Computed values

crystal  space group  case  theory  remark  result
Zr6Co6Li2Ni  Immm  -  r2SCAN  -  D$_{calc}$ 7.024 g/cc; mean nearest-neighbour distance 2.432 Å; lattice parameter a 5.208 Å; cell length b 7.342 Å; c-axis length 12.04 Å; mean nearest-neighbour (NN) distance of lithium for a coordination number of 4 2.493 Å
Ti6V2FePt3N3  C2/m  -  HSE06  -  magnetic moment 0.37 μB/atom
SrPtWO$_6$  P312  (11-20) surface, d$_{slab}$ = 5.2 Å  r2SCAN  doubtful: a missing or small moment may come from starting with too little spin, or none  CBM depth below vacuum 5.89 eV
TaNb$_7$P$_8$  Cmm2  -  MACE-MPA-0 (machine-learned potential)  -  formation energy -0.96 eV atom⁻¹
In$_6$AlP$_5$Sb$_2$  R3m  S replacing P (site 2 of 5), dopant: S, 5%  TM  doubtful  M$_{tot}$ per cell 0.164 μ_B; largest local spin magnetic moment μ$_{spin}$ 0.011 μ_B
Pd$_5$CuSn$_2$  Pbam  neutral missing Pd atom (site 1 of 3), supercell size: 32 atoms  r2SCAN+D3(BJ)-ATM  -  N(E) within ~0.4 eV of E$_F$ 0.356 states/eV per atom
Ta$_7$Mo  P4/mmm  -  PBEsol  -  N(E) within ~0.4 eV of E$_F$ 1.185 states/eV per atom
FeSi  -  (110) film, about 14 Å thick, with Ru for the outermost Fe  HISS  -  calculated energy band gap 0.00 eV
cubic perovskite KCuF$_3$  -  Cl replacing F, dopant: Cl, 16.7%  PBEsol+DMFT  -  max. long-lived d moment (PM state) 0.963 μ_B; maximum instantaneous local moment of a d shell 0.983 μ_B
Y$_2$Ge$_3$  Immm  -  BEEF-vdW  -  calculated energy band gap 0.00 eV
BaGa  P6$_3$/mmc  neutral Ga antisite on the Ba site, supercell size: 24 atoms  HSE06  doubtful  N(E) within ~0.4 eV of E$_F$ 0.603 states/eV per atom
Ba3Pd7In2  C2/m  (100) surface, 4.7 Å film  HSE06  -  electron work function 2.87 eV
PbFCl-type CaHCl  P4/nmm  neutral missing H atom, 48-atom cell, μ$_i$ = μ$_i$(pure element)  r2SCAN+D4  -  E$_{form}$ 1.55 eV
CrVP$_2$O$_8$F$_2$  P-1  -  HSE06  -  calculated largest spacing between adjacent energy levels near the Fermi level 1.844 eV; calculated energy gap between occupied and unoccupied states 1.844 eV; largest local spin magnetic moment μ$_{spin}$ 2.580 μ_B
NbTi$_2$SiC$_4$  P3m1  (11-20) surface, d$_{slab}$ = 4.9 Å  PBEsol  -  calculated energy band gap 0.00 eV
YSc$_5$S$_6$  C2/m  (010) surface, d$_{slab}$ = 5.5 Å  r2SCAN  -  electron work function 2.83 eV